First-principles data

| formula | space group | case | theory | result |
|---|---|---|---|---|
| Na2TiCrSe4 | P2/m, monoclinic | - | LAK | electronic DOS in a window of about ±0.4 eV centered on the Fermi energy 0.326 states/eV per atom; spin polarisation in the vicinity of the Fermi level 98.74 %; largest local magnetic moment (spin contribution) 3.291 μB |
| TaNbMo6 | P4/mmm, tetragonal | SL with (m, n) = (1, 1) | rSCAN | electronic DOS in a window of about ±0.4 eV centered on the Fermi energy 0.484 states/eV per atom |